At the PET-MAD-S 1.6+D3(BJ) (machine-learned potential) level, Au2InGaS4 [I-42m, tetragonal] shows a lowest optical phonon at the zone centre (negative if imaginary) of -55.27 cm⁻¹.
At the rVV10 level, CBrN [P4/nmm, tetragonal] (under 1 GPa) shows a lowest optical phonon at the zone centre (negative if imaginary) of 75.30 cm⁻¹.